DFT results

compound, system, method, remark, O 1s binding energy relative to the average for oxygen in the defect-free film [eV]
amorphous InGaZnO4, "O atom (neighbours Ga at 1.93 Å (which has 6 O), Zn at 1.94 Å (5 O), In at 2.07 Å (5 O)), defect-free, quenched sample 5", LAK ΔSCF on r²SCAN geometries, not checked against measurements; a learned potential made the glass, -0.74